[PBE] Ga₆Te₃Se₂S, sheet, uniaxially strained by +6% along a shortest lattice vector, transverse dimensions unchanged (remark: doubtful): electron affinity = 4.8 eV
[PBEsol] Bi₂S₃, sheet, biaxial in-plane strain ε = +3.6%: electron affinity = 5.8 eV
[PBEsol] WMoS4, sheet, +0.75% biaxial strain in its plane: electron affinity = 4.2 eV
[r2SCAN+rVV10] BiSbSe₂Te, sheet: electron affinity = 4.7 eV
[PBEsol] PbTe, sheet: electron affinity = 3.4 eV
[HSE06@PBE] PdTe₂, sheet, biaxial in-plane strain ε = -1%: electron affinity = 3.7 eV
[PBE] HfO₂, sheet: electron affinity = 2.9 eV
[PBE0@PBE] GaInS₂, sheet, uniaxial strain of +1% parallel to the shortest primitive vector: electron affinity = 3.9 eV
[LDA] Sb₂S₃, sheet, uniaxial strain of +2.4% parallel to the shortest primitive vector: electron affinity = 5.3 eV
[PBE] GaTe, sheet: electron affinity = 3.9 eV
[PBEsol] MgBeCl4, sheet: electron affinity = 2.1 eV
[LDA] Pt₃TeS₂Se₃, sheet: electron affinity = 4.5 eV
[HSE06] Mo₂SeTe₃, sheet, in-plane uniaxial ε = +1%, ⊥ shortest lattice translation (remark: doubtful): electron affinity = 3.4 eV
[HSE06] SnZnBr₆, sheet: electron affinity = 5.0 eV
[PBEsol+D3+SOC] InSbTe₃, sheet, biaxial in-plane strain ε = -1.5% (remark: doubtful): electron affinity = 4.5 eV
[PBEsol] YNbN2Br2, sheet (remark: doubtful): electron affinity = 5.9 eV
[MS2] BN, sheet, biaxial in-plane strain ε = +2.25%: electron affinity = 1.0 eV
[TPSS] GeCrTe₃, sheet, biaxial in-plane strain ε = +1.2%: electron affinity = 4.6 eV
[SCAN] Ni₂MnCl₆, sheet: electron affinity = 4.7 eV
[r2SCAN] As₂O₃, sheet: electron affinity = 1.6 eV
[PBE] In₄Se₃S, sheet, biaxial in-plane strain ε = +0.8% (remark: doubtful): electron affinity = 4.6 eV
[PBEsol] Ga₂SeS, sheet (remark: doubtful): electron affinity = 3.8 eV
[PBEsol] Ge₄NH₄Cl, sheet (remark: doubtful): electron affinity = 3.3 eV
[r2SCAN] GaSe, sheet: electron affinity = 3.6 eV
[PBEsol] Pt₂Hf₂Se₃S₅, sheet, biaxial in-plane strain ε = +3%: electron affinity = 4.7 eV
[PBE+D4] As₂Te₂Se, sheet: electron affinity = 3.9 eV
[PBE] Sc₂SeTe₂, sheet (remark: doubtful): electron affinity = 4.7 eV
[MS2] GaInTe₂, sheet (remark: doubtful): electron affinity = 3.9 eV
[revPBE] WTe₂, sheet: electron affinity = 3.6 eV
[PBEsol] SnHfS₄, sheet: electron affinity = 6.3 eV
[PBEsol] BiSbTe3, sheet, +1.6% biaxial strain in its plane: electron affinity = 4.6 eV
[PBEsol+D3] Zn₂PBr, sheet, uniaxially strained by +1.5% along a shortest lattice vector, transverse dimensions unchanged (remark: doubtful): electron affinity = 3.9 eV